DFT results

HSE06 on r2SCAN geometries run on amorphous InGaZnO4 (cooled at 270 K/ps), O atom (neighbours Ga at 1.84 Å (which has 4 O), In at 2.15 Å (6 O), In at 2.18 Å (4 O); 3.61 Å from the defect) at an O vacancy holding one H (charge -1; as H on metal; the missing O was bonded to 2 In and 1 Ga; nearest metals In at 1.8 Å, Ga at 2.1 Å, In at 2.4 Å, In at 3.5 Å and Ga at 3.5 Å) (remark: such values missed their lab check; a learned potential made the glass; it may ionize in a larger cell; metals trap two of the electrons, and in HSE06 such forms are almost never as stable as charge +1) finished: ¹⁷O C_Q = 6.23 MHz, η (EFG) = 0.30
RPBE//r2SCAN+rVV10 run on OH-covered am-Al2O3 in a rearranged geometry, with 5.4 × 10¹⁴ OH/cm² replaced by F, removal of one surface atom as AlF3(g), 1.11 nm² slab cell (remark: not checked against measurements; a rebuilt layer, which a real surface needn't reach; an upper bound; one patch of a glass that a learned potential made) finished: lowest removal energy found among the sites, with any ligands supplied by the surface = 1.89 eV
RPBE//r2SCAN+rVV10 run on hydroxylated rutile SnO2(110), with 4.7 terminal OH and 4.7 bridging OH per nm², after replacing 9.3 OH per nm² by F, 1.29 nm² slab cell (remark: sensitive to the slab's thickness) finished: ΔE_vac vs. the unmodified surface (referenced to the potential deep in the slab) = 2.46 eV
r²SCAN run on Ta at the symmetric [1-210] tilt grain boundary with (10-13) boundary plane in hcp Ru, substitutional at a Ru site 2.6 Å from the GB plane, one solute per 0.67 nm² (remark: this method missed its lab check) finished: energy of the segregated solute minus that of the solute on a substitutional site in bulk Ru = 0.06 eV
scalar-relativistic r2SCAN run on isolated neutral Fe–Y diatomic system, most stable electronic state found, E = 0 for the dissociated atoms (remark: not checked against measurements) finished: interatomic potential energy U(r) at r = 0.6 Å = 925.7 eV, interatomic potential energy U(r) at r = 0.7 Å = 528.7 eV, interatomic potential energy U(r) at r = 0.8 Å = 294.0 eV, interatomic potential energy U(r) at r = 0.9 Å = 167.5 eV, interatomic potential energy U(r) at r = 1 Å = 97.63 eV, interatomic potential energy U(r) at r = 1.1 Å = 57.30 eV
r2SCAN-D4//ωB97X-D3(BJ) run on gaseous AlF2Cl, name: chlorodifluoroaluminium finished: adiabatic ionisation potential (AIP) = 12.13 eV
r²SCAN run on Si-I, substitutional selenium impurity, net charge: +1, unpaired electrons: 1 finished: on-site force constant of Se along the softest direction = 6.4 eV/Å², on-site IFC of Se (intermediate axis) = 6.4 eV/Å², on-site force constant of Se along the stiffest direction = 7.5 eV/Å²
rev-vdW-DF2//r2SCAN+rVV10 run on Si0.5Ge0.5(100)-(2×1) surface, each dimer atom capped by one F, etch step F(g) → F (on the site's own Ge), with none of the surface's bonds parted (the first reaction of F• near the Ge-Ge back bond of (*Ge)2GeF2; once the site has reacted with 1 F2), 1.22 nm² slab cell (remark: r2SCAN+rVV10 missed its lab check on barriers; a barrierless path may exist; another bond may react more easily; its electronic state is in doubt; one random arrangement of the alloy; semilocal DFT tends to lower or remove radicals' barriers; the etchant has already bound at the start; the saddle covers only part of the step; the saddle may be that of another motion) finished: reverse barrier = 0.16 eV
transition-state theory on r2SCAN+rVV10 with RPBE's prefactor run on lone Ag adatom at a square-microfaceted A step on Co(0001) (remark: this method missed its lab check on barriers) finished: rate constant k(25 °C) per path for descent of the step by hopping = 220 s⁻¹, rate constant k(100 °C) per path for descent of the step by hopping = 19000 s⁻¹, rate constant k(250 °C) per path for descent of the step by hopping = 3e+06 s⁻¹, rate constant k(400 °C) per path for descent of the step by hopping = 5.1e+07 s⁻¹
ωB97M-V//ωB97X-D3(BJ) run on gas-phase ion-pair formation e⁻ + BH2(OSiMe3) → BH(OSiMe3)⁺ + H⁻ + e⁻ (remark: not checked against measurements) finished: minimum energy thermochemically required for the reaction at 0 K = 9.10 eV
r2SCAN+rVV10 run on bare (111) face of copper, reaction Ru(EtCp)2 → C14H17Ru* + H* (by C-H scission; Ru(EtCp)2 = bis(ethylcyclopentadienyl)ruthenium) at a full inhibitor layer of 1-hexyne (bound by BuCCH → C6H9* + ½ H2; 6.1 per nm²), less one molecule per cell,, in-plane cell area 1.48 nm² (remark: the inhibitors move aside, over an unknown barrier) finished: dTS(C–H), reacting atoms = 1.82 Å, dTS(H–Cu), reacting atoms = 1.65 Å, dTS(C–Cu), reacting atoms = 2.23 Å
r²SCAN run on Si:Ga (Fd-3m, [Ga] = 3.9×10²⁰ cm⁻³, 0.781% of Si sites), periodically repeated neutral dopants, lattice constants fixed at the undoped r2SCAN values, no SOC (remark: the same calculation in HSE06 missed its lab check) finished: plasma effective mass of holes (undoped host, rigid bands, same carrier density) = 0.343 m_e, ħω_p (unscreened, undoped host in the RBA, equal hole density) = 1.25 eV
optB88-vdW//rev-vdW-DF2 run on SiCl3_ads → SiCl2_ads + Cl_ads on silicon-terminated Mo3Si(110) (remark: the same calculation in rev-vdW-DF2 missed its lab check) finished: activation barrier relative to the adsorbed reactant = 0.35 eV
r2SCAN+rVV10//rev-vdW-DF2 run on AlH(CH3)Cl on Al-terminated gamma-TiAl(110) (remark: the same calculation in rev-vdW-DF2 missed its lab check; the slab's lower magnetic state isn't used) finished: adsorption energy (negative values indicate binding) = -2.00 eV, formation energy referenced to solid Al and gas-phase CH4, HCl and H2 = -1.94 eV
BEEF-vdW + harmonic transition-state theory on rescaled rev-vdW-DF2 geometries and vibrations run on outward S diffusion at NiSi(111) (Ni/Si termination), axes b < a < c, 1.3 S atoms/nm², from its most stable site up to 2.15 Å deep to that on the surface (remark: not checked against measurements; a whole plane shifted sideways, so it may depend on the slab's size; metastable, as a structure with a displaced host atom lies over 1 eV lower; rough, as the saddle is mainly a motion of other atoms; the saddle leads to a state with a displaced host atom; almost no barrier, so only a formal rate) finished: log₁₀ rate constant (s⁻¹) at 200 °C = 12.8, log₁₀ rate constant (s⁻¹) at 300 °C = 12.8, log₁₀ rate constant (s⁻¹) at 400 °C = 12.8
rev-vdW-DF2 run on a single Mn adatom on α-cristobalite SiO2(101) with 4.9 single silanols per nm², unreacted with the surface (remark: the same calculation in r2SCAN+rVV10 missed its lab check) finished: single-atom adsorption strength relative to the gas-phase atom (higher = more strongly bound) = 0.38 eV